At the SOGGA level, a neutral Rh-on-Ga antisite in YRh4Ga2Al (R-3m) (32-atom cell, from the pure elements) (remark: doubtful: it includes the strain energy of another functional's geometry) shows a defect formation energy of 1.88 eV. At the HSE06 level, a neutral Au-on-Mg antisite in MgAu2Bi (P4/mmm) (32-atom cell, from the pure elements) (remark: doubtful: it includes the strain energy of another functional's geometry) shows a defect formation energy of 1.35 eV. According to PBEsol, a neutral P vacancy (site 1 of 3) in Ga8P3As5 (Cm) (32-atom cell, from the pure elements) has a defect formation energy of 2.98 eV. At the MS-PBEl level, neutral H in an interstitial position in MgIrZn₂O₆ (magnesium iridium zinc oxide) (R3) (40-atom simulation cell, with respect to the elemental phases) (remark: doubtful: it includes the strain energy of another functional's geometry) shows a defect formation energy of -0.88 eV. At the PBEsol level, a neutral missing Ni atom in NiAg₂CuO₄ (nickel silver copper oxide) (P2/m) (32-atom simulation cell, with respect to the elemental phases) (remark: doubtful: this method may have relaxed the cell to another structure than the given one) shows a defect formation energy of 3.81 eV. At the HSE06 level, a neutral Ta-on-Mo antisite in Ta7Mo (Pmmm) (32-atom cell, Mo-rich) (remark: doubtful: it includes the strain energy of another functional's geometry) shows a defect formation energy of 0.54 eV. According to r2SCAN, a neutral Al vacancy in Al2WO6 (P-31m) (27-atom cell, from the pure elements) has a defect formation energy of 12.37 eV. At the PBEsol level, the neutral Cl self-interstitial in FrIBrCl (R3m) (32-atom simulation cell, with respect to the elemental phases) shows a defect formation energy of 0.84 eV. At the HSE06+D3(BJ) level, a neutral missing S atom (site 3 of 7) in ordered MoS₁.₇₅Te₀.₂₅ (P3m1) (36-atom simulation cell, with respect to the elemental phases) (remark: doubtful: it includes the strain energy of another functional's geometry) shows a defect formation energy of 3.95 eV. According to r2SCAN, a neutral missing Ga atom in Ru₂GaP (ruthenium gallium phosphide) (P4/mmm) (32-atom simulation cell, with respect to the elemental phases) has a defect formation energy of 1.25 eV. At the HSE06 level, a neutral Al-on-Ga antisite (next to 1 Al and 1 Ga) in La3Ga3Al (P-1) (28-atom cell, from the pure elements) (remark: doubtful: it includes the strain energy of another functional's geometry) shows a defect formation energy of 0.50 eV. At the r2SCAN level, a neutral missing Al atom (site 1 of 4) in In₂Al₄AsSb₅ (P1) (24-atom simulation cell, with respect to the elemental phases) shows a defect formation energy of 3.09 eV. At the r2SCAN+rVV10 level, a neutral missing Ni atom in Pt-Ni-Al compound Pt₃NiAl₄ (P4/mmm) (32-atom simulation cell, with respect to the elemental phases) shows a defect formation energy of 0.96 eV. According to optB88-vdW, the neutral Cd self-interstitial in ordered Cd₀.₆Zn₀.₄S (Imm2) (30-atom simulation cell, with respect to the elemental phases) (remark: doubtful: it includes the strain energy of another functional's geometry) has a defect formation energy of 3.22 eV. At the HSE06 level, a neutral missing Si atom (9-fold site) in Co₆ZrSi₄ (cobalt zirconium silicide) (P-6m2) (33-atom simulation cell, with respect to the elemental phases) (remark: doubtful: it includes the strain energy of another functional's geometry) shows a defect formation energy of 4.66 eV. According to r2SCAN, a neutral missing S atom in ordered Hg₀.₇₅Zn₀.₂₅S (P-43m) (32-atom simulation cell, with respect to the elemental phases) has a defect formation energy of 1.60 eV. At the PBEsol level, the neutral As self-interstitial in CsZnAs (cesium zinc arsenide) (P-6m2) (36-atom simulation cell, with respect to the elemental phases) shows a defect formation energy of 1.32 eV. According to r2SCAN, a neutral In vacancy in ScCu9In2 (C2/m) (36-atom cell, from the pure elements) (remark: doubtful) has a defect formation energy of 1.30 eV. At the r2SCAN level, a neutral Hf vacancy (site 1 of 4) in Hf3CN2 (P-1) (24-atom cell, from the pure elements) shows a defect formation energy of 3.78 eV. At the PBEsol level, a neutral missing Ga atom (site 1 of 3) in Ga₃AlP₂As₂ (Pm) (32-atom simulation cell, with respect to the elemental phases) shows a defect formation energy of 4.18 eV. According to vdW-DF3-opt2, a neutral C-on-N antisite (site 1 of 5) in Ti5NbCN5 (P3m1) (48-atom cell, from the pure elements) (remark: doubtful: it includes the strain energy of another functional's geometry) has a defect formation energy of 1.93 eV. At the HSE06 level, the neutral Ta self-interstitial in Ba₂ScTaO₆ (barium scandium tantalum oxide) (Amm2) (30-atom simulation cell, with respect to the elemental phases) (remark: doubtful: it includes the strain energy of another functional's geometry) shows a defect formation energy of 7.92 eV. At the r2SCAN+SOC level, a neutral missing Pt atom in Sc-Ir-Pt compound Sc₂IrPt (Cmmm) (32-atom simulation cell, with respect to the elemental phases) (remark: doubtful: it includes the strain energy of another functional's geometry) shows a defect formation energy of 1.86 eV. According to HSE06, the neutral Sr self-interstitial in SrLaSi₄ (strontium lanthanum silicide) (I-4m2) (30-atom simulation cell, with respect to the elemental phases) (remark: doubtful: it includes the strain energy of another functional's geometry) has a defect formation energy of 5.00 eV. At the HSE06 level, neutral antisite Hf on the Sc sublattice in Sc₂HfB₆ (scandium hafnium boride) (P6/mmm) (27-atom simulation cell, with respect to the elemental phases) (remark: doubtful: it includes the strain energy of another functional's geometry) shows a defect formation energy of -0.58 eV. At the PBEsol level, a neutral missing I atom (site 2 of 2) in Sr₄GeSeI₂ (P2/m) (32-atom simulation cell, with respect to the elemental phases) shows a defect formation energy of 3.70 eV. At the PBEsol level, a neutral missing Pt atom (site 3 of 4) in Zr-Ti-Pt compound ZrTi₂Pt₉ (P4/mmm) (24-atom simulation cell, with respect to the elemental phases) shows a defect formation energy of 2.40 eV. According to TM, a neutral missing Ta atom (site 1 of 2) in Ti-Ta-Nb-Ru compound Ti₃Ta₂Nb₂Ru₇ (Pm) (28-atom simulation cell, with respect to the elemental phases) (remark: doubtful: it includes the strain energy of another functional's geometry) has a defect formation energy of 2.58 eV. At the PBEsol level, neutral antisite In on the Sn sublattice in Ba-In-Sn compound Ba₅In₂Sn (Fmmm) (32-atom simulation cell, with respect to the elemental phases) shows a defect formation energy of 0.89 eV. At the r2SCAN+SOC level, the neutral Sr self-interstitial in Ba-Sr-Ir compound Ba₄Sr₅Ir (I4/mmm) (30-atom simulation cell, with respect to the elemental phases) shows a defect formation energy of 1.47 eV. According to PET-OMat-S (machine-learned potential), neutral C in an interstitial position in Y₈GeSe₃S₃ (R-3m) (30-atom simulation cell, with respect to the elemental phases) has a defect formation energy of -1.15 eV. At the PBEsol level, a neutral missing Ta atom (site 1 of 3) in Ta₆CrAlC₄ (tantalum chromium aluminum carbide) (P-6m2) (48-atom simulation cell, with respect to the elemental phases) shows a defect formation energy of 3.58 eV.